r²SCAN+rVV10 predicts that a parallel bilayer of ZrSe2 on GaSe with its upper layer shifted 5/12 of the cell's long diagonal from AbbA AbC stacking (sites lettered from the bottom, anions in capitals, strained to a common lattice, AbbA BcA is at 1/3) (remark: not checked against measurements) has an energy difference from the AbbA BcA-stacked bilayer of 9.98 meV per unit cell, a distance from the top atomic plane of the lower layer to the bottom atomic plane of the upper layer of 3.249 angstrom and a potential step (top vacuum minus bottom vacuum) of -85.5 mV.
rev-vdW-DF2 predicts that a parallel bilayer of SnS2 on GaSe in AbbA AbC stacking (anion positions in capital letters, lowest plane first, strained to remove the lattice mismatch) (remark: not checked against measurements; sensitive to the choice of valence shells) has an energy difference from the AbbA BcA-stacked bilayer of 77.03 meV per unit cell and a distance from the top atomic plane of the lower layer to the bottom atomic plane of the upper layer of 3.757 angstrom.
r²SCAN+rVV10 predicts that a parallel-stacked PtS2 (top)/GaS (bottom) bilayer in the AbbA CaB configuration (anion positions in capital letters, lowest plane first, strained to remove the lattice mismatch) (remark: not checked against measurements) has an energy difference from the AbbA BcA-stacked bilayer of 1.83 meV per unit cell, a distance from the top atomic plane of the lower layer to the bottom atomic plane of the upper layer of 3.084 angstrom, a potential step (top vacuum minus bottom vacuum) of -91.3 mV, an interlayer shear phonon frequency with the layers treated as rigid of 16.8 cm-1, an interlayer breathing mode of rigid layers of 29.6 cm-1 and a Δne transferred from the lower to the upper layer of 2.33 ×10¹² cm⁻².
optB86b-vdW gives a parallel bilayer of PtSe2 on GaSe midway between AbbA BcA and AbbA CaB stacking (anion positions in capital letters, lowest plane first, strained to remove the lattice mismatch) (remark: not checked against measurements; sensitive to the choice of valence shells) an energy difference from the AbbA BcA-stacked bilayer of 18.15 meV per unit cell and a distance from the top atomic plane of the lower layer to the bottom atomic plane of the upper layer of 3.189 angstrom.